Calculated properties

formula; space group; case; method; remark; result
In5Sb3S3; Pmm2; -; DFT-PBEsol; -; volume 32.7 Å³ per atom
Au; Fm-3m; Zr substituting for Au, 1 in 27; DFT-r2SCAN; doubtful; energy of substitution -1.53 eV